Formula	Symmetry	System	experimental value	Theory	Remark	Result
SnBr2	P-3m1	sheet, 1 layer	-	r²SCAN+rVV10	-	valence band maximum below the vacuum level 6.66 eV
Hf4Co7Ge6 (hafnium cobalt germanide)	Im-3m	Sb_Co (6-fold site), 1 of 14 replaced	-	DFT-PBEsol	-	DOS near E_F (about ±0.4 eV) 0.706 states/eV per atom
Ti4IrRh	P4/mmm	neutral Ti vacancy (next to 1 Ir, 4 Rh and 9 Ti), 24-atom cell	-	rSCAN	-	DOS near E_F (about ±0.4 eV) 0.777 states/eV per atom
Hf8SbAs3	Amm2	-	-	DFT-r2SCAN	-	ΔH_f -0.69 eV atom⁻¹
TiW3 intermetallic	R-3m	(0001) face, film thickness 4.6 Å	-	WC	doubtful: it includes the strain energy of another functional's geometry	surface formation energy 3.74 J/m²
Ga4N3As	Pm	-	-	vdW-DF3-opt1	-	calculated energy gap between occupied and unoccupied states 0.000 eV
PNO	Cc	F substituting for O, 1 in 12	-	HSEsol	-	calculated energy gap between occupied and unoccupied states 2.718 eV; net magnetic moment of the simulation cell (spin only) 1 Bohr magnetons; largest local spin magnetic moment μ_spin 0.290 Bohr magnetons
Mg2Zn3STe4	R3m	(11-20) face, film thickness 8.6 Å	-	DFT (LDA)	-	surface formation energy 0.47 J/m²
Li2SeI6	R-3	two-dimensional (2D) nanosheet, 3-layer	-	r²SCAN+D3(BJ)	-	calculated band gap 1.85 eV
TaVW4Mo2 intermetallic	P-4m2	-	-	DFT-r2SCAN	-	cell volume per atom 15.8 Å3/atom
TiS3 (titanium trisulfide)	P21/m	Ir_S (site 2 of 3), 1 of 24 replaced	undoped TiS3 (P21/m): band gap 1.3 eV	rVV10	-	calculated largest energy gap near the Fermi level 0.299 eV; calculated energy gap between occupied and unoccupied states 0.000 eV
KNbO3 (potassium niobate)	P4mm	F_O (next to 2 Nb), 1 of 24 replaced	-	DFT-HSE06	-	calculated largest energy gap near the Fermi level 2.796 eV; calculated energy gap between occupied and unoccupied states 0.000 eV